First-principles data

Compound  Symmetry  System  Functional  Remark  Result
reaction MoF* → Mo* + F* on Si-terminated tetragonal MoSi2(112) precovered with 12.1 F per nm²  -  surface cell area 1.24 nm²  harmonic transition-state theory on r2SCAN+rVV10//rev-vdW-DF2  the same calculation in rev-vdW-DF2 missed its lab check on clean surfaces' barriers; the surface itself rearranges; the barrier may be too high, as the path starts above the reactants' lowest state; the layer rearranges into a higher form than its reference, and a lower one may exist; may include a further rebuilding of the surface; may be too fast, as any rise to the separated fragments isn't counted  log10 k_fwd (s⁻¹) at 200 °C -11.7; log10 k_fwd (s⁻¹) at 300 °C -7.5; log10 k_fwd (s⁻¹) at 400 °C -4.6
InGaZnO4 (amorphous, OH coverage 6.9 nm⁻²)  -  reaction O-H* + SiHCl3 → O-SiHCl2* + HCl (first ligand exchange), 1.16 nm² supercell  r2SCAN+rVV10  this method missed its lab check on barriers; a higher saddle may lie on the way; one patch of a glass that a learned potential made; other bonds change too  E_act (adsorbed reactants → TS) 0.57 eV; overall barrier for reaction and desorption, taken as the largest uphill energy difference from any earlier to any later state 0.66 eV
substitutional Ru on the Cu site in amorphous Cu50Ta50  -  site average  DFT-r2SCAN  a learned potential made the glass  QTAIM charge of Ru -1.06 e; Bader atomic volume of Ru 17.0 Å^3; atomic magnetic moment of Ru 0.0 μ_B; dNN of Ru 2.52 Å
a free-standing (001) film of 12 cation layers cut from rutile (P42/mnm) TiO2  -  bare  LDA on r2SCAN+rVV10 geometries  not checked against measurements; these methods wrongly put other TiO2 phases below rutile  energy above the bulk P42/mnm rutile phase 351.6 meV per cation
the reaction N2H4* → 2 NH2* on Ru(10-15)  -  -  optB88-vdW//rev-vdW-DF2  the same calculation in rev-vdW-DF2 missed its lab check  activation barrier relative to the adsorbed reactant 0.26 eV; transition-state level on the energy profile, with the gas-phase reactant as zero -1.74 eV
gaseous GeHF  -  name: fluorogermylene  ωB97X-D3(BJ)  -  Hirshfeld charge on Ge 0.37 e; Hirshfeld charge on H -0.11 e; Hirshfeld charge on F -0.26 e
Ga–Tl pair (neutral atoms, isolated)  -  lowest state found, impact parameter b = 0, vs. Ecm  scalar-relativistic MP2  not checked against measurements; lacks spin-orbit coupling, which matters here  closest-approach distance at 1 eV 2.024 Å; closest-approach distance at 3 eV 1.887 Å; closest-approach distance at 10 eV 1.663 Å; closest-approach distance at 30 eV 1.426 Å; closest-approach distance at 100 eV 1.161 Å
gaseous Sn(iPr)(NMe2)2⁻  -  singlet, anion of: bis(dimethylamido)(isopropyl)tin  ωB97X-D3(BJ)  -  E_ZPE 6.904 eV
clean (110) surface of tungsten  -  reaction [C2H3O2]* + Hf(MeCp)2Me(OMe) → Me* + [C2H3O2]Hf(MeCp)2(OMe)* (Hf(MeCp)2Me(OMe) = methoxo(methyl)bis(methylcyclopentadienyl)hafnium) at a full inhibitor layer of acetic acid (bound by AcOH → C2H3O2* + ½ H2; 7.4 per nm²), 1.48 nm² supercell  optB88-vdW//r2SCAN+rVV10  not checked against measurements; from a constrained structure, not a true saddle  transition-state energy referenced to the reactants at infinite separation 6.13 eV
gadolinium-doped wurtzite Al0.67Sc0.33N (16.7% of cation sites)  -  stress-free, Al24Sc16Gd8N48 SQS supercell, one configuration  DFT (LDA)  the same calculation in r2SCAN+rVV10 missed its lab check  ordinary component of the high-frequency dielectric tensor, E ⊥ c 6.04; electronic contribution-only relative permittivity ε∞,33, 3 ∥ c 6.26
wurtzite GaN with Sc on 41.7% of the cation sites, with the dopants filling adjacent basal planes in turn  -  stress-free, Ga28Sc20N48 cell  DFT-PBEsol  -  unit-cell dimension a 3.306 Å; cell parameter c 5.292 Å
sapphire (Al2O3)  -  interstitial W (W_i), charge +1, spin 1/2, about Ci symmetry, nucleus: Al with 6 O at 1.83 to 1.98 Å, 3.68 Å from the atom with the most spin, mean of 2 alike  PBEsol on HSE06 geometries  -  N↑ − N↓ in the atom's Voronoi cell 0.003 electrons
aqueous [Ce(SO4)2(H2O)5]  -  capped square antiprismatic, singlet, ligand bound by 4 sulfuryl O; ligand, in any protonation state: sulfate  ωB97M-V/SMD//B3LYP-D4 with 12 explicit outer waters  -  Σq_IAO(outer H2O) 0.34 e
gas-phase dissociative ionization e⁻ + SnMeCl → SnCl⁺ + CH3 + 2 e⁻  -  -  ωB97M-V//ωB97X-D3(BJ)  not checked against measurements  thermodynamic energy threshold E_thr at 0 K 9.53 eV
TiC  Fm-3m  Mn migration by the vacancy mechanism, on C's site, paired with a vacancy of C  DFT-r2SCAN  not checked against measurements; a lower path may be missing; activation energies built on it missed their lab check  3D migration barrier 1.85 eV; highest saddle-point energy for solute jumps, relative to the most stable solute–vacancy pair 1.11 eV
sixth intermediate in the aqueous cleavage of the Si-N bond of SiH(NH2)2-NHSiH3 (a cluster model of hydrogen-rich nitride or polysilazane) by water (helped by H3PO4)  -  3 further explicit waters, etchant at 1 mol/L, associative path; at this point: adduct  B3LYP-D4/C-PCM  -  Si-N bond distance (bond to the leaving group) 1.974 Å; interatomic distance between Si and O in the new bond 1.635 Å; ∠(new bond, bond to LG) 85 °